Simulation summary

1. amorphous In-Ga-Zn-O (In:Ga:Zn = 10:1:1), In atom (bonded to 5 O; 3.61 Å from the defect) at an O vacancy holding one H (charge +1; as H on metal; the missing O was bonded to 2 In, 1 Ga and 1 Zn; nearest metals In at 2.1 Å, Zn at 2.2 Å, In at 2.2 Å, Ga at 2.4 Å and In at 3.6 Å): r²SCAN (remark: such values missed their lab check, which had only other elements; a learned potential made the glass; the sign means little, as η is near 1) quadrupole coupling C_Q of ¹¹⁵In -178 MHz, field-gradient asymmetry η 0.98
2. CaNi2Ge2 [I4/mmm], (001) single crystal, transport along [100], fully diffuse surface scattering (p = 0): r²SCAN + a Boltzmann size-effect model (remark: not checked against measurements; its bulk resistivity comes from a calculation that missed its lab check) square-wire resistivity at 295 K (5 nm wide) 36.9 μΩ cm, square-wire resistivity at 295 K (10 nm wide) 28.1 μΩ cm, square-wire resistivity at 295 K (20 nm wide) 23.6 μΩ cm
3. a-HfO2 (6.7 OH/nm²), reaction O-H* + Hf(NMe2)4 → O-Hf(NMe2)3* + HNMe2 (Hf(NMe2)4 = tetrakis(dimethylamido)hafnium) at a full inhibitor layer of ethanethiol (bound by EtSH + OH* → C2H5S* + H2O; 3.3 per nm²), lateral cell area: 1.19 nm²: ωB97M-V//r²SCAN+rVV10 (remark: not checked against measurements; from a constrained structure, not a true saddle; one patch of a glass that a learned potential made) transition-state energy (relative to the separated reactants) 0.08 eV, activation barrier (from the adsorbed state) 1.08 eV, shift of the transition-state energy by the inhibitor (inhibited less uninhibited surface, each at its best site) 2.21 eV
4. w-AlN, film orientation (0001), biaxial strain +2%, switching path: uniform, via layered hexagonal: PBEsol spontaneous polarization (half the charge switched along c) 124.0 μC/cm²
5. gaseous ZrPh(NMe2)3: PBE0-D3(BJ) dipole moment 1.94 D, HOMO energy -6.08 eV, theoretical HOMO-LUMO gap 5.54 eV, zero-point energy 875.8 kJ/mol, standard entropy at 298 K 642 J/(mol K), harmonic wavenumber of the strongest infrared band 2973 cm-1
6. amorphous In-Ga-Zn-O (In:Ga:Zn = 1:3:2), In atom (neighbours O at 2.06, 2.09, 2.22, 2.36 and 2.42 Å; nearest metal Zn at 2.93 Å; 2.07 Å from the defect) with the most spin in its sphere at an O vacancy (charge +1; the missing O was bonded to 2 In, 1 Ga and 1 Zn; nearest metals In at 2.1 Å, Zn at 2.2 Å, In at 2.4 Å, Ga at 3.0 Å and Zn at 3.1 Å): r²SCAN (remark: a learned potential made the glass; this form is never the stable one in HSE06) net s spin on the atom (in its PAW sphere) 0.079 electrons, net p spin on the atom (in its PAW sphere) 0.046 electrons, net d spin on the atom (in its PAW sphere) 0.008 electrons
7. clean Si(001)-2×1, band of the rock of CH3 bonded to Si (mixed with the wag of SiH2 bonded to C and Ge; 2 modes per cell) at the reacting site after the step SiH3CH3(g) → SiH2CH3* + H* (at neighbouring atoms of two dimers in one row (bare Ge and bare Ge)), 2.4 nm² cell: r²SCAN+rVV10 (remark: the product may have lower forms) share of the named motion in the band 62 %
8. CH3-functionalized a-SiO2 with 4.1 Si-CH3 sites per nm², surface O atom (bonded to 2 Si; 3.8 Å below the adsorbate-free surface's top heavy atom) beside reacted XeF2 (split into Xe (with no bond to the surface), CH3F (with CH3 from the slab, with no bond to the surface) and F (on Si)), at a coverage of 0.69/nm²: r²SCAN on r²SCAN+rVV10 geometries (remark: one small patch, and a learned potential made the glass; other products may be lower) Bader charge of O (ground state) -1.62 e, Bader charge of O (with the core hole, counting its charge) -0.90 e
9. a-InZnO (In:Zn = 5:1), O atom (bonded to 4 In at 2.11 to 2.32 Å), pristine, quenched model 2: r²SCAN (remark: such values missed their lab check; a learned potential made the glass; the sign means little, as η is near 1) quadrupole coupling C_Q of ¹⁷O -1.65 MHz, field-gradient asymmetry η 0.93
10. a free-standing (110) film of 8 cation layers cut from monoclinic (P21/c) Hf0.5Zr0.5O2, Hf and Zr in alternate planes, 1×2 cell, bare: r²SCAN+rVV10 (remark: not checked against measurements) mean cation Bader charge in cation layer 1 (counted from the face with the higher vacuum level) 2.59 e, mean cation Bader charge in cation layer 2 (counted from the face with the higher vacuum level) 2.64 e, mean cation Bader charge in cation layer 3 (counted from the face with the higher vacuum level) 2.66 e, mean cation Bader charge in cation layer 4 (counted from the face with the higher vacuum level) 2.66 e, mean cation Bader charge in cation layer 5 (counted from the face with the higher vacuum level) 2.66 e, mean cation Bader charge in cation layer 6 (counted from the face with the higher vacuum level) 2.66 e
11. La-doped HfO2/SiO2 gate stack on Si(001), mean line of the regular Si atoms inside the amorphous SiO2 on the channel's lower face in a stack: r²SCAN ΔSCF on HSE06 geometries (remark: one small model of the interface; includes this model's interface dipole) core-level Si 2p binding energy (from the valence band maximum of Si, calibrated to one measured line) 103.03 eV
12. ditungsten carbide [P-31m], molybdenum diffusion by exchange with a vacancy, substitutional on the W site, paired with V_W: RPBE on r²SCAN geometries (remark: not checked against measurements) solute-vacancy binding energy (positive if they attract) 0.07 eV
13. β-Si3N4(0001) (6.0 NH2/nm², 6.0 NH/nm²), C atom (in C6H19HfN4; bonded to 2 H, N and C; one of 2 alike) of the adsorbed product of the step N-Hf(NEtMe)3* + N2H4 → N-Hf(NEtMe)2(NHNH2)* + HNEtMe (earlier: Hf(NEtMe)4 binds at N-H and loses NEtMe as HNEtMe), at a coverage of 0.67/nm²: PBEsol ΔSCF on r²SCAN+rVV10 geometries (remark: its lab check passed, but had no case like this; the product may have lower forms) core-level C 1s binding energy (from the vacuum level of the adsorbate-free surface, calibrated to one measured line) 289.39 eV
14. TiCl4(a) + H(a) → TiCl3(a) + HCl(a) step on the Si termination of TiSi(210) (axis lengths b < c < a): harmonic transition-state theory on RPBE//rev-vdW-DF2 log10 of the forward rate constant in s⁻¹ (200 °C, per site at unit coverages) -0.7, log10 of the forward rate constant in s⁻¹ (300 °C, per site at unit coverages) 1.8, log10 of the forward rate constant in s⁻¹ (400 °C, per site at unit coverages) 3.5, log10 of the backward rate constant in s⁻¹ (300 °C, per site at unit coverages) 8.0
15. thiophene adsorbed on bare Mo(110), coverage 0.89 per nm², intact: rev-vdW-DF2 (remark: at best metastable, as a reacted form is lower in r2SCAN+rVV10) shortest bond from adsorbate C to surface Mo 2.16 Å
16. Cu (111), bare, reaction triazole → C2H2N3* + H* (by N-H scission; triazole = 1,2,4-triazole), lateral cell area: 0.88 nm²: RPBE//r²SCAN+rVV10 (remark: not checked against measurements) reaction energy (from the separated reactants to the adsorbed products) 0.11 eV
17. SrAl2Si2 [P-3m1], r²SCAN geometry: HSE06 + Boltzmann transport with a constant relaxation time (remark: the same calculation in r2SCAN missed its lab check on Hall coefficients for a constant mean free path; its Fermi surface is small, so slight doping could change this greatly; the mean Hall coefficient's sign depends on the scattering that is assumed; so anisotropic that a polycrystal's value can lie far from the mean) ordinary weak-field Hall coefficient at 295 K (negative if electron-like) (field along a) 51.3 ×10⁻¹⁰ m³/C, ordinary weak-field Hall coefficient at 295 K (negative if electron-like) (field along c) 108 ×10⁻¹⁰ m³/C, ordinary weak-field Hall coefficient at 295 K (negative if electron-like) (averaged over directions) 70.3 ×10⁻¹⁰ m³/C
18. HfF3 + F channel of gas-phase HfF4 dissociation: B2GP-PLYP-D3(BJ)//ωB97X-D3(BJ) (remark: not checked against measurements) bond dissociation energy at 0 K 6.92 eV
19. a-InGaZnO4 model prepared by cooling at 270 K/ps, O vacancy (charge +1; the missing O was bonded to 2 In and 1 Ga; nearest metals Ga at 1.3 Å, In at 2.3 Å, In at 3.0 Å, Zn at 3.1 Å and Zn at 3.6 Å): LAK on r²SCAN geometries (remark: not checked against measurements; a learned potential made the glass; it may ionize in a larger cell; this form is never the stable one in HSE06) standard deviation of the whole ESR pattern from In, Ga and H hyperfine splittings 131.1 mT, standard deviation of the whole ESR pattern from In, Ga and H hyperfine splittings (without the nucleus that adds most) 40.5 mT, participation ratio of the spin (as a share of a cell of about 170 atoms) 0.032
20. CO2* on Ir(111): detailed balance with unit sticking on rev-vdW-DF2 (remark: this method missed its lab check on binding energies) log10 of the desorption rate constant in s⁻¹ (200 °C) 12.3, log10 of the desorption rate constant in s⁻¹ (300 °C) 12.5, log10 of the desorption rate constant in s⁻¹ (400 °C) 12.6
21. bare Si(001)-2×1 surface, reaction Sn (adatom) + Si (top layer) → Sn (top layer) + Si (adatom) (incorporation of an adatom), 2.36 nm² slab cell: rev-vdW-DF2//r²SCAN+rVV10 (remark: not checked against measurements) incorporation energy (negative if favourable) 0.22 eV
22. gaseous Sn(OMe)4, name: tetramethoxotin: ωB97M-V//ωB97X-D3(BJ) (remark: not checked against measurements) vertical ionization energy 10.20 eV, adiabatic ionization energy 9.27 eV, adiabatic electron affinity 1.16 eV, anion vertical detachment energy 2.63 eV
23. amorphous-phase Si2N2O, reaction Si-O + HF → Si-F + H-O of one molecule with one Si-O bond, attack at the Si of one SiO2N2 unit, 1.62 Å bond picked for low saddle-point energy, leaving O shared by 2 Si with a bridging angle of 94°: r²SCAN+rVV10 (remark: this method missed its lab check on reaction energies; a learned potential made the glass; other bonds change too; the molecule splits at another bond first; the attacked bond doesn't fully break) reaction energy (from the free gas and the empty glass, negative if favourable) -0.94 eV
24. CH3I* on Co(0001): rev-vdW-DF2 (remark: this method missed its lab check on binding energies) harmonic free energy of adsorption at 10 Pa (200 °C) 0.15 eV, harmonic free energy of adsorption at 10 Pa (300 °C) 0.37 eV, harmonic free energy of adsorption at 10 Pa (400 °C) 0.58 eV